DFT results

- transition state for conversion of AlCl₂F and HF into AlClF₂ and HCl by homogeneous vapor-phase protonolysis, singlet path: ωB97X-D3(BJ) H-Cl distance (forming bond) 1.51 Å, H-Cl Mayer bond order (forming bond) 0.55
- pre-reaction complex of the gas-phase protolysis RhCl(PF₃)₂ + HN(CH₃)₂ → Rh(N(CH₃)₂)(PF₃)₂ + HCl, singlet: ωB97X-D3(BJ) H-Cl distance (bond that the reaction forms) 2.40 Å, H-Cl Mayer bond order (bond that the reaction forms) 0.06
- transition state for conversion of Ti(NH₂)Cl₃ and NH₃ into Ti(NH₂)₂Cl₂ and HCl by homogeneous vapor-phase protonolysis, singlet path: ωB97X-D3(BJ) H-Cl distance (forming bond) 1.48 Å, H-Cl Mayer bond order (forming bond) 0.63
- TS for gas-phase protolytic ligand exchange between VCl₄ and HN(CH₃)₂ forming V(N(CH₃)₂)Cl₃ with release of HCl, doublet path: ωB97X-D3(BJ) H-Cl distance (forming bond) 1.46 Å, H-Cl Mayer bond order (forming bond) 0.66
- transition state for conversion of WCl₄F and HF into WCl₃F₂ and HCl by homogeneous vapor-phase protonolysis, doublet path: ωB97X-D3(BJ) H-Cl distance (forming bond) 1.47 Å, H-Cl Mayer bond order (forming bond) 0.62
- transition state for conversion of VOCl₃ and HCOOH into VO(HCOO)Cl₂ and HCl by homogeneous vapor-phase protonolysis, singlet path: ωB97X-D3(BJ) H-Cl distance (forming bond) 1.36 Å, H-Cl Mayer bond order (forming bond) 0.79
- transition state for conversion of RuCl₂(CO)₃ and N₂H₄ into Ru(NH₂NH)Cl(CO)₃ and HCl by homogeneous vapor-phase protonolysis, singlet path, step 1 of 2: ωB97X-D3(BJ) H-Cl distance (bond that the reaction forms) 2.37 Å, H-Cl Mayer bond order (bond that the reaction forms) 0.09
- protonolysis channel of the gas-phase InCl₃ + CH₃CH(CH₃)OH reaction leading to In(CH₃CH(CH₃)O)Cl₂ + HCl: ωB97X-D3(BJ) H-Cl distance (new bond in the second product) 1.28 Å, H-Cl Mayer bond order (new bond in the second product) 0.99